First-principles data

We ran r²SCAN on RuTi₃CN (space group Amm2) and found that its volume per atom is 12.2 A^3/atom. When Co4HfV3 (space group Im-3m) is calculated with r²SCAN, the N(E) within ~0.4 eV of E_F is 0.720 states/eV per atom, the DOS spin polarization near E_F is 76.78 %, the highest Gamma-point phonon wavenumber of the calculated cell is 274.9 cm⁻¹, the maximum atom-resolved spin moment is 1.430 μB and the ΔH_mix relative to CoV (Pm3̄m) and CoHf (Pm3̄m) is 67.01 meV per atom. We ran revTPSS on V₂CGe MAX phase (at 6 GPa) and found that its N(E) within ~0.2 eV of E_F is 0.614 states/eV per atom. When Nb4Mo3Ru (space group Pmmm) is calculated with LDA (remark: doubtful: it includes the strain energy of another functional's geometry), the heat of formation is -0.17 eV per atom. When Y₃FeNi₂ (space group P4/mmm) is calculated with PBEsol, the volume per atom is 18.2 A^3/atom. When Hf₆W₃PdAu₂ (space group Cmmm) is calculated with r²SCAN+D3(BJ), the heat of formation is -0.30 eV per atom. We ran WC on ScPO4 (space group P21/c) (remark: doubtful: it includes the strain energy of another functional's geometry) and found that its heat of formation is -2.77 eV per atom. We ran r²SCAN on RbBeAs (space group P6̄m2) and found that its mass density is 3.837 g cm⁻³, its average distance from each atom to its closest neighbor is 2.694 angstrom, its lattice constant a is 3.899 angstrom, its unit-cell edge length c is 5.569 angstrom and its average Rb-site bond length (12 nearest neighbors) is 3.581 angstrom. When AgScGeS₄ (space group I4̄) is calculated with PBEsol, the Debye temperature Θ_D from the average sound velocity is 173.7 K. When ScAgO₂ (space group P6₃/mmc) (-0.5% (0001) biaxial strain) is calculated with PBEsol, the lattice constant a is 3.173 angstrom, the unit-cell edge length c is 12.33 angstrom, the mass density is 5.710 g cm⁻³, the average distance from each atom to its closest neighbor is 2.068 angstrom, the minimum first-shell distance around O is 2.057 angstrom and the longest O–neighbour distance in the first coordination sphere is 2.099 angstrom. We ran PET-OMAD-S+D3(BJ) (machine-learned potential) on K₄ZnSb₂ (space group R3̄m) (+2% (101̄0) biaxial strain, out-of-plane dimension fixed) (remark: without LO-TO splitting) and found that its ω_max(Γ) is 285 cm⁻¹. When Ba₂CuZn (space group R3m) (at 1.5 GPa) is calculated with WC, the theoretical band gap is 0.00 eV.